DFT results

| Formula | Symmetry | Case | Functional | Remark | Result |
|---|---|---|---|---|---|
| HfGaAl(001) surface | No. 129 | 20.9 Å thick layer | r2SCAN+D3(BJ)-ATM | - | vacuum work function 4.17 eV |
| ScAgTiS4 | No. 74 | - | PBEsol | - | ΔE_f -1.30 eV/atom |
| Rb2TeO2F4 | I4/m | Ba substituting for Rb, 1 in 8 | r2SCAN | - | ΔE_sub -1.36 eV |
| AgCu5P | No. 123 | O replacing P (O_P), site fraction 1/4 | HSE12s | - | DOS within ~0.4 eV of E_F 0.207 states/eV per atom |
| WVS2Se2 | P3m1 | neutral S-on-W antisite (next to 6 Se), 36-atom cell | r2SCAN+D3(BJ) | - | average outward displacement of the defect's nearest neighbors 0.107 Å; max. displacement of host atoms 0.213 Å |
| CaAg3Ga2 | No. 191 | neutral Ga antisite on the Ag site (Ga_Ag), 36-atom host supercell | r2SCAN | - | average outward displacement of the defect's nearest neighbors -0.015 Å; max. displacement of host atoms 0.075 Å |
| Zr3GeO(110) surface | No. 63 | 10.1 Å thick layer | SevenNet-0 (machine-learned potential) | - | surface energy σ 1.39 J m-2 |
| IrNiO4(110) surface | No. 109 | 8.8 Å thick layer | LDA | - | net magnetic moment μ 0.00 μB/atom |
| HgMg2SeSTe | No. 8 | - | WC | doubtful: it includes the strain energy of another functional's geometry | E_mix (ref. HgMg2Se2Te and HgMg2S2Te, both P3m1) 0.426 meV/atom |
| ScSbSe3 | - | Ge replacing Sb (Ge_Sb) in a sheet, site fraction 1/4 | r2SCAN | - | unit cell dimension a 3.875 Å; cell length b 6.965 Å; vertical distance between the top and bottom atoms 6.552 Å; doped-site bond distance d_avg, averaged over the 3 nearest neighbours 2.554 Å; ΔA_atom/A_atom -1.886 % |
| Ag2BiSbSe4(110) surface | No. 74 | 8.6 Å thick layer | PBEsol | doubtful | vacuum work function 4.34 eV |
| LaRuIn4 | - | film with its surfaces parallel to the (001) planes, thickness t ≈ 15 Å (ordered-cell indices) | HSE06 | - | vacuum work function 3.38 eV |
| SrAu2Ga2 | P4/nmm | neutral Ga vacancy (5-fold site), 30-atom cell | HSEsol | - | DOS within ~0.4 eV of E_F 0.373 states/eV per atom |
| MgTi2Rh3 | No. 123 | neutral Ti vacancy defect (Vac_Ti), 24-atom cell, chemical potentials of the pure elements | HSE06 | doubtful: it includes the strain energy of another functional's geometry | ΔE_f 2.41 eV |
| Si3GeC2 | No. 36 | - | PET-MAD-S 1.6 (machine-learned potential) | - | V/N 13.2 A^3/atom |
| HfZr2NbN4 | P4/mmm | (110) surface, 9.0 Å film | PBEsol | - | DOS within ~0.2 eV of E_F 0.347 states/eV per atom |
| KInTe2 | No. 140 | neutral K vacancy defect (Vac_K), 32-atom host supercell | HSE06 | - | calculated widest gap in the density of states around E_F 1.599 eV; maximum local spin moment 0.050 Bohr magnetons |
| K2SiH6 | P-3m1 | (11-20) surface, 10.6 Å film | LDA | - | IP 3.70 eV |
| RhCuSe4 | No. 10 | - | PBEsol | - | ΔE_f -0.30 eV/atom |
| Mg5Pd4In4(110) surface | No. 87 | 8.6 Å thick layer | vdW-DF2 | doubtful | DOS within ~0.2 eV of E_F 0.373 states/eV per atom |
| VIrAl2(110) surface | No. 225 | 4.3 Å thick layer | PBEsol+SOC | - | net magnetic moment μ 0.39 μB/atom |
| Ba2UCu2S5 | No. 12 | neutral S vacancy defect (Vac_S) (site 3 of 3), 30-atom host supercell | PBEsol | - | max. displacement of host atoms 0.533 Å |
| La2Fe2In | No. 127 | Ag replacing In (Ag_In), site fraction 1/6 | PBEsol | - | ΔE_sub 0.76 eV |
| FePdSb4 | P21/c | - | optB88-vdW | doubtful: it includes the strain energy of another functional's geometry | ΔE_f 0.04 eV/atom |
| Ag3Al(11-20) surface | No. 166 | 5.8 Å thick layer | SG4 | - | vacuum work function 4.00 eV |
| CsRbNa2Cu2P2 | No. 6 | - | WC | - | m_e* 0.24 mₑ |
| Ca2Pd | No. 157 | Ag replacing Pd (Ag_Pd) (site 2 of 2), site fraction 1/9 | r2SCAN+rVV10 | - | ΔE_sub 0.82 eV |
| LuBiO3 | No. 62 | - | HISS+SOC | doubtful | m_e* 0.92 mₑ |
| Pd4AgSn | - | film with its surfaces parallel to the (100) planes, approximately 8 Å thick, indexed in the ordered unit cell, with Cu on the outermost Pd sites | PBEsol | doubtful | DOS within ~0.2 eV of E_F 0.412 states/eV per atom |
| Rb2MgCdF6 | No. 123 | Al replacing Cd (Al_Cd), site fraction 1/4 | r2SCAN | - | ΔE_sub -2.14 eV |
| Sc3Co2Zn3 | P-62m | neutral Zn-on-Sc antisite, 24-atom cell, from the pure elements | r2SCAN+rVV10 | - | ΔE_f 1.23 eV |
| MoNiCu | No. 187 | neutral Mo antisite on the Ni site (Mo_Ni), 36-atom cell, chemical potentials of the pure elements | PBEsol | doubtful | ΔE_f 1.89 eV |